Task: estimate the DFT-r2SCAN result for amorphous iron-tantalum (89 at.% Fe and 11 at.% Ta) (remark: a learned potential made the glass; some cells are partly ordered; this method failed its lab check).
Answer: phonon contribution to the thermal conductivity at room temperature 0.75 W/mK

Task: estimate the DFT-r2SCAN result for amorphous Co76B13Zr11 (remark: a learned potential made the glass; this method failed its lab check).
Answer: phonon contribution to the thermal conductivity at room temperature 0.81 W/mK

Q: What does DFT-r2SCAN give for amorphous iron-nickel-boron (56 at.% Fe, 27 at.% Ni and 17 at.% B) (remark: a learned potential made the glass; this method failed its lab check)?
A: The phonon contribution to the thermal conductivity at room temperature is 0.95 W/mK.

Task: estimate the DFT-r2SCAN result for amorphous cobalt-silicon-phosphorus (77 at.% Co, 13 at.% Si and 10 at.% P) (remark: a learned potential made the glass; this method failed its lab check).
Answer: phonon contribution to the thermal conductivity at room temperature 0.89 W/mK

Task: estimate the DFT-r2SCAN result for amorphous iron-cobalt-aluminum-boron (59 at.% Fe, 23 at.% Co, 6 at.% Al and 12 at.% B) (remark: a learned potential made the glass; this method failed its lab check).
Answer: phonon contribution to the thermal conductivity at room temperature 0.95 W/mK

Q: What does DFT-r2SCAN give for amorphous cobalt-iron-niobium-silicon-boron (36 at.% Co, 36 at.% Fe, 4 at.% Nb, 4.8 at.% Si and 19.2 at.% B) (remark: a learned potential made the glass; this method failed its lab check)?
A: The phonon contribution to the thermal conductivity at room temperature is 0.90 W/mK.

Q: What does DFT-r2SCAN give for amorphous cobalt-zirconium-phosphorus (75 at.% Co, 20 at.% Zr and 5 at.% P) (remark: a learned potential made the glass; some cells are partly ordered; this method failed its lab check)?
A: The phonon contribution to the thermal conductivity at room temperature is 0.78 W/mK.

Q: What does DFT-r2SCAN give for amorphous iron-titanium-phosphorus (69 at.% Fe, 14 at.% Ti and 17 at.% P) (remark: a learned potential made the glass; some cells are partly ordered; this method failed its lab check)?
A: The phonon contribution to the thermal conductivity at room temperature is 0.81 W/mK.

Q: What does DFT-r2SCAN give for amorphous iron-boron-phosphorus (77 at.% Fe, 14 at.% B and 9 at.% P) (remark: a learned potential made the glass; this method failed its lab check)?
A: The phonon contribution to the thermal conductivity at room temperature is 0.89 W/mK.

Q: What does DFT-r2SCAN give for amorphous iron-tantalum-chromium (61 at.% Fe, 20 at.% Ta and 19 at.% Cr) (remark: a learned potential made the glass; some cells are partly ordered; this method failed its lab check)?
A: The phonon contribution to the thermal conductivity at room temperature is 0.62 W/mK.

Q: What does DFT-r2SCAN give for amorphous cobalt-tungsten-boron (70 at.% Co, 14 at.% W and 16 at.% B) (remark: a learned potential made the glass; this method failed its lab check)?
A: The phonon contribution to the thermal conductivity at room temperature is 0.72 W/mK.

Task: estimate the DFT-r2SCAN result for amorphous iron-tantalum-boron-carbon (69 at.% Fe, 16 at.% Ta, 5 at.% B and 10 at.% C) (remark: a learned potential made the glass; this method failed its lab check).
Answer: phonon contribution to the thermal conductivity at room temperature 0.62 W/mK